* amorphous-phase InGaZnO4, Zn atom (bonded to 4 O; 3.63 Å from the defect) at interstitial H (charge +1; as a hydroxyl; nearest metals Ga at 2.5 Å, Zn at 2.5 Å, Zn at 2.7 Å, Ga at 2.8 Å and Ga at 3.0 Å): r²SCAN (remark: not checked against measurements; a learned potential made the glass; includes a lasting rearrangement of the glass; without the cell's charged background, about 0.2 eV higher per unit of positive charge; with the core hole its sign may differ) initial-state Zn 1s core-level shift (CLS) from the mean Zn binding energy in the defect-free film -0.32 eV, initial-state Zn 1s core-level binding energy shift relative to the same atom in the defect-free structure -0.03 eV
* amorphous In-Zn oxide (In:Zn = 1:3), Zn atom (bonded to 4 O; 3.11 Å from the defect) at an O vacancy holding two H (charge 0; as two H on metals; the missing O was bonded to 1 In and 3 Zn; nearest metals Zn at 2.1 Å, Zn at 2.1 Å, Zn at 2.3 Å, In at 2.3 Å and Zn at 3.2 Å): r²SCAN (remark: not checked against measurements; a learned potential made the glass; with the core hole its sign may differ) initial-state Zn 1s core-level shift (CLS) from the mean Zn binding energy in the defect-free film 0.02 eV, initial-state Zn 1s core-level binding energy shift relative to the same atom in the defect-free structure -0.07 eV
* amorphous 1:1:4 indium-gallium-zinc oxide, Zn atom (bonded to 4 O; 3.85 Å from the defect) at interstitial H (charge +1; as a hydroxyl; nearest metals Zn at 2.5 Å, Zn at 2.5 Å, Zn at 2.6 Å, Zn at 2.7 Å and Ga at 3.2 Å): r²SCAN (remark: not checked against measurements; a learned potential made the glass; without the cell's charged background, about 0.2 eV higher per unit of positive charge; with the core hole its sign may differ) initial-state Zn 1s core-level shift (CLS) from the mean Zn binding energy in the defect-free film 0.24 eV, initial-state Zn 1s core-level binding energy shift relative to the same atom in the defect-free structure 0.03 eV
* amorphous 1:4:1 indium-gallium-zinc oxide, Zn atom (bonded to 4 O; to 5 O without the defect; 2.92 Å from the defect) at interstitial H (charge -1; as a hydroxyl; nearest metals Ga at 2.6 Å, In at 2.7 Å, In at 2.8 Å, In at 2.9 Å and Zn at 2.9 Å): r²SCAN (remark: not checked against measurements; a learned potential made the glass; metals trap two of the electrons, and in HSE06 such forms are almost never as stable as charge +1; includes a lasting rearrangement of the glass; without the cell's charged background, about 0.2 eV higher per unit of positive charge; with the core hole its sign may differ) initial-state Zn 1s core-level shift (CLS) from the mean Zn binding energy in the defect-free film -0.21 eV, initial-state Zn 1s core-level binding energy shift relative to the same atom in the defect-free structure -0.29 eV
* amorphous indium zinc oxide with an atomic In:Zn ratio of 1:5, Zn atom (bonded to 4 O; 3.61 Å from the defect) at an O vacancy holding one H (charge -1; as H on metal; the missing O was bonded to 3 In; nearest metals In at 2.1 Å, In at 2.1 Å, In at 2.3 Å, In at 3.5 Å and Zn at 3.5 Å): r²SCAN (remark: not checked against measurements; a learned potential made the glass; it may ionize in a larger cell; metals trap two of the electrons, and in HSE06 such forms are almost never as stable as charge +1; without the cell's charged background, about 0.2 eV higher per unit of positive charge; with the core hole its sign may differ) initial-state Zn 1s core-level shift (CLS) from the mean Zn binding energy in the defect-free film -0.20 eV, initial-state Zn 1s core-level binding energy shift relative to the same atom in the defect-free structure -0.08 eV
* amorphous Ga-Zn oxide (Ga:Zn = 1:5), Zn atom (bonded to 4 O; 2.86 Å from the defect) at an O vacancy holding two H (charge 0; as two H on metals; the missing O was bonded to 2 Ga and 1 Zn; nearest metals Ga at 1.7 Å, Zn at 1.9 Å, Ga at 2.9 Å, Zn at 3.4 Å and Zn at 3.6 Å): r²SCAN (remark: not checked against measurements; a learned potential made the glass; includes a lasting rearrangement of the glass; with the core hole its sign may differ) initial-state Zn 1s core-level shift (CLS) from the mean Zn binding energy in the defect-free film -0.21 eV, initial-state Zn 1s core-level binding energy shift relative to the same atom in the defect-free structure -0.02 eV
* amorphous 3:1:2 indium-gallium-zinc oxide, Zn atom (bonded to 4 O; 3.66 Å from the defect) at interstitial H (charge -1; as a hydroxyl; nearest metals Ga at 2.4 Å, In at 2.6 Å, In at 2.7 Å, Zn at 3.3 Å and In at 3.6 Å): r²SCAN (remark: not checked against measurements; a learned potential made the glass; it may ionize in a larger cell; metals trap two of the electrons, and in HSE06 such forms are almost never as stable as charge +1; without the cell's charged background, about 0.2 eV higher per unit of positive charge; with the core hole its sign may differ) initial-state Zn 1s core-level shift (CLS) from the mean Zn binding energy in the defect-free film -0.01 eV, initial-state Zn 1s core-level binding energy shift relative to the same atom in the defect-free structure -0.12 eV
* amorphous In-Ga-Zn oxide (In:Ga:Zn = 1:3:2), Zn atom (bonded to 4 O; 3.79 Å from the defect) at an O vacancy (charge 0; the missing O was bonded to 3 In and 1 Ga; nearest metals Ga at 1.7 Å, In at 2.2 Å, In at 2.5 Å, In at 2.6 Å and Zn at 3.1 Å): r²SCAN (remark: not checked against measurements; a learned potential made the glass; with the core hole its sign may differ) initial-state Zn 1s core-level shift (CLS) from the mean Zn binding energy in the defect-free film 0.10 eV, initial-state Zn 1s core-level binding energy shift relative to the same atom in the defect-free structure 0.06 eV